First-principles data

1. Rb1 Te2 Y1 (P6$_{3}$/mmc, hexagonal): r2SCAN electron effective mass m* 0.55 mₑ
2. Br1 O1 Tl1 (Pmmn, orthorhombic): r²SCAN+rVV10 electron effective mass m* 0.21 mₑ
3. Br2 Sn2 Te1 (R-3m, rhombohedral): r2SCAN electron effective mass m* 0.28 mₑ
4. Al1 Au1 O2 (R-3m, rhombohedral): r2SCAN electron effective mass m* 0.59 mₑ
5. Br2 Cd2 S1 (R-3m, rhombohedral): r2SCAN electron effective mass m* 0.40 mₑ
6. Na2SrSbH (P4/mbm): r²SCAN+rVV10 electron effective mass m* 0.43 mₑ
7. AlGeSbO6 (P312): r2SCAN electron effective mass m* 0.28 mₑ
8. H1 Na1 Se1 (R3m, rhombohedral): r²SCAN+rVV10 electron effective mass m* 0.29 mₑ
9. K1 Se4 Sn2 (Cm, monoclinic): r²SCAN+rVV10 electron effective mass m* 0.71 mₑ
10. Cl6 Rb2 Se1 (Fm-3m, cubic): r²SCAN+rVV10 electron effective mass m* 0.55 mₑ
11. O4 Pb1 Sb2 (C2/m, monoclinic): r²SCAN+rVV10 electron effective mass m* 0.57 mₑ
12. TaNbS8 (Cc): r2SCAN electron effective mass m* 0.87 mₑ
13. Cu1 Hf1 Li1 S3 (Cmc2$_{1}$, orthorhombic): r2SCAN electron effective mass m* 0.65 mₑ
14. Hf1 S3 Sn1 (Pnma, orthorhombic): r²SCAN+rVV10 electron effective mass m* 0.70 mₑ
15. In3 Se4 V1 (I-43m, cubic): r2SCAN electron effective mass m* 1.66 mₑ
16. P2 Se6 Zn2 (P-31c, trigonal): r²SCAN+rVV10 electron effective mass m* 0.21 mₑ